First-principles data

sodalite-type Cd4Al6O12Te / DFT (r2SCAN) / bulk modulus: 107 GPa